Computed values

the homogeneous gas reaction MoO2Cl2 + HCOOH → MoO(HCOO)(OH)Cl2 (addition route) was studied in PBE0-D3(BJ)//ωB97X-D3(BJ) (remark: not checked against measurements), where its enthalpy barrier at 298 K with respect to the free reactants on the singlet potential energy surface equals 5.7 kJ/mol. Within dielectric-dependent range-separated hybrid r²SCAN, O2 at an tellurium site in freestanding monolayer 2H-MoTe2 (remark: a charge is only barely stable; such values missed their lab check) is found to have a trap level Et − Ev (1+/0) of 0.10 eV, a trap depth Ec − Et (1+/0) of 1.80 eV and a charge-state transition energy E(+1/0) on the absolute vacuum scale of -5.30 eV. The Al(Hf)–Y(Hf) center in ordered Hf0.5Zr0.5O2 in Pc, No. 7 (polar orthorhombic phase, Hf and Zr in alternate (001) planes, charge -1, spin 1/2, about C1 symmetry, nucleus: Zr with 7 O at 2.02 to 2.33 Å, 2.33 Å from the atom with the most spin) was studied in HSE06 (remark: this charge is never the stable one; the isotropic part is numerically unsure by about 3 MHz; the isotropic part lacks core polarization), where its a_iso(⁹¹Zr) equals 5.36 MHz. the reaction Mo(CO)6* → Mo(CO)5* + CO* on Mo(110) precovered with 9.1 CO per nm² (1.75 nm² cell) was studied in harmonic transition-state theory on r²SCAN+rVV10//rev-vdW-DF2 (remark: the same calculation in rev-vdW-DF2 missed its lab check on clean surfaces' barriers; any barrier to entering the layer is left out; may be too fast, as any rise to the separated fragments isn't counted), where its common logarithm of the reaction probability per surface collision from the gas phase at 300 °C, layer blocking not included equals 0.0. Beryllium impurity atoms dissolved in dinickel silicide in Pnma, No. 62 (chemical potentials bounded by the elemental phases or spontaneous vacancy formation, competing compounds not considered) was studied in PBEsol on r²SCAN geometries (remark: the same calculation in r2SCAN missed its lab check), where its activation energy for Ni-vacancy-mediated diffusion at equilibrium under Ni-rich conditions, referenced to the most stable site equals 4.55 eV and its equilibrium Ea for Ni-vacancy-assisted diffusion from the ground-state site, Si-rich equals 1.51 eV. Within optB88-vdW//rev-vdW-DF2, H2O on Ru(0001) at an initial Cp coverage of 1.9 nm⁻² (supercell area of 1.59 nm²) (remark: the same calculation in rev-vdW-DF2 missed its lab check on clean surfaces; the clean surface's cell may differ in width) is found to have a change in adsorption energy relative to the clean surface (positive = weaker binding) of 0.10 eV. Vacancy-mediated migration of La in Nb4N3 in I4/mmm, No. 139 (Nb-substitutional, in a pair with V_Nb, rich limits at Δμi = 0 or zero vacancy formation energy, whichever is reached first, without other compounds) was studied in optB86b-vdW on r²SCAN geometries (remark: the same calculation in r2SCAN missed its lab check; diffusion in real samples may be far faster), where its Nb-rich activation energy for diffusion via equilibrium vacancies equals 5.16 eV and its N-rich activation energy for diffusion via equilibrium vacancies equals 3.15 eV. A C atom (bonded to 3 H and Si; C-Si 1.85 Å) of intact adsorbed SiMe2Cl2 on hydroxylated m-HfO2(-111) with terminal and bridging OH coverages of 2.3 and 2.3 nm⁻² (0.76 nm⁻² coverage) was studied in HSE06 ΔSCF on r²SCAN+rVV10 geometries (remark: its lab check passed, but had no case like this; partly dissociated, with a bond stretched by over 18%; at best metastable, as a reacted form is lower), where its C 1s BE (vs. E_vac of the adsorbate-free surface, one-point calibration to experiment) equals 289.34 eV. polar orthorhombic (Pca21) ZrO2 with Ho on 12.5% of the cation sites and compensating vacancies on 3.12% of the O sites (stress-free, one quasi-random Zr28Ho4O62 cell) was studied in LDA (remark: not checked against measurements; a more distorted form of the stress-free polar phase is lower), where its cell length a equals 5.222 Å, its lattice parameter b equals 5.054 Å and its unit-cell edge c equals 5.100 Å. Within ωB97X-D3(BJ), the reaction of Si(NH2)(OCH3)3 with NH3 to form Si(NH2)2(OCH3)2 and CH3OH in the gas phase is found to have a length of the newly formed H–O bond in the second product of 0.96 Å and a MBO of the newly formed H–O bond in product 2 of 0.98. The band of the bend of NH bonded to N and two Rh (the lower in wavenumber of 2 such; one mode per cell) at the reacting site after the step N2H4 → NHNH2* + H* (N2H4 dissociates at a bond to H) on bare Rh(111) (1.0 nm² cell) was studied in r²SCAN+rVV10 (remark: not checked against measurements; the product may have lower forms), where its IR intensity per cell with the field normal to the surface equals 0.0 km/mol. The Al(C)–V(C) center in cubic diamond (carbon) (μ_tot(q = 0) = 1 μB, μ_tot(q = -1) = 2 μB) was studied in HISS (remark: this method missed its lab check), where its trap level Et − Ev (0/1-) equals 1.60 eV and its trap depth Ec − Et (0/1-) equals 4.42 eV.